Calculated properties

PBE0-D3(BJ)/SMD//B3LYP-D4 with no outer waters predicts that the binding of SO₄²⁻ to [Mn(H₂O)₆]²⁺ yielding [Mn(SO₄)(H₂O)₅] + H₂O in aqueous solution (ligand, in any protonation state: sulfate) (remark: the same calculation in ωB97M-V/SMD missed its lab check; the method's mean absolute error on like measurements is 8.8 log units) has a log10 of the binding constant at 25 °C of 10.7. ωB97M-V/SMD//B3LYP-D4 with 12 explicit outer waters plus a DLPNO-CCSD(T) correction found without them predicts that the aqueous complexation reaction [Co(H₂O)₆]³⁺ + H₃SiO₄⁻ = [Co(H₃SiO₄)(H₂O)₅]²⁺ + H₂O (ligand, in any protonation state: silicate) (remark: the same calculation in ωB97M-V/SMD missed its lab check; the method's mean absolute error on like measurements is 2.3 log units) has a log10 of the binding constant at 25 °C of 8.1. ωB97M-V/SMD//B3LYP-D4 with 12 explicit outer waters gives the complex-formation equilibrium Ce(C₂O₄)(H₂O)₆⁺ + C₂O₄²⁻ = Ce(C₂O₄)₂(H₂O)₄⁻ + 2 H₂O in aqueous medium (ligand, in any protonation state: oxalate) (remark: this method missed its lab check; the method's mean absolute error on like measurements is 1.8 log units) a log10 of the binding constant at 25 °C of 3.4 and a standard Gibbs energy of reaction at 25 °C of -19.3 kJ/mol. ωB97M-V/C-PCM//B3LYP-D4 with no outer waters gives the reaction of [Co(H₂O)₆]²⁺ with C₄H₄O₆²⁻ in water to give [Co(C₄H₄O₆)(H₂O)₃] and 3 H₂O (ligand, in any protonation state: L-tartrate) (remark: the same calculation in ωB97M-V/SMD missed its lab check) a log10 of the binding constant at 25 °C of 15.4.